{"formula": "nickel disilicide (NiSi2)", "sg": "No. 225", "case": "randomly placed F atoms on Si sites, c = 2.9/100 per lattice site, or 4% relative to Si sites only", "xc": "GGA-PBEsol", "remark": "many defects may have changed form on relaxing; not fully relaxed", "typical nearest-neighbour F–F separation [angstrom]": 2.95, "typical interatomic distance from fluorine to the closest nickel atom [angstrom]": 2.09, "typical interatomic distance from fluorine to the closest silicon atom [angstrom]": 1.73, "typical nearest-neighbour Ni–Ni separation [angstrom]": 3.72, "typical interatomic distance from nickel to the closest silicon atom [angstrom]": 2.30, "typical nearest-neighbour Si–Si separation [angstrom]": 2.64}
{"formula": "iridium (Ir)", "sg": "No. 225", "case": "randomly placed F atoms on Ir sites, c = 5.8/100 per lattice site", "xc": "GGA-PBEsol", "remark": "many defects may have changed form on relaxing", "typical nearest-neighbour F–F separation [angstrom]": 3.10, "typical interatomic distance from fluorine to the closest iridium atom [angstrom]": 2.23, "typical nearest-neighbour Ir–Ir separation [angstrom]": 2.66}